Calculated properties

Q: What does ωB97M-V//r2SCAN+rVV10 give for the etch step (*CH2)2(*O)SiF + HF(g) + NH3(g) → (*CH2)(*O)SiF2 + *CH3 + NH3(g) (HF breaking the Si-C back bond, with NH3 as the proton's relay; CH2 in place of two of the site's O neighbours) on hydroxylated α-cristobalite SiO₂(101) surface with a single-silanol density of 4.9 OH/nm² (1.63 nm² surface cell) (remark: not checked against measurements; a proton is already shared or passed in the adsorbed state)?
A: The co-adsorption energy of both molecules before reaction (negative if bound) is -1.39 eV.

Q: What does r2SCAN+rVV10 give for the etch step (*N)2(*NH)Si(NH2) + HF(g) + H2O(g) → (*N)2SiF(NH2)···*NH2 + H2O(g) (HF adding across the Si-N back bond (to *NH), with H2O as the proton's relay) on β-Si3N4(0001) with 6.0 NH2 and 6.0 NH per nm² (1.50 nm² cell) (remark: not checked against measurements)?
A: The co-adsorption energy of both molecules before reaction (negative if bound) is -1.50 eV, the reaction energy (from the separated reactants to the separated products) is 0.50 eV, the reaction energy (from the separated reactants to the separated products, at the best site found) is 0.20 eV and the reaction energy (from the separated reactants to the adsorbed products, before desorption) is -0.25 eV.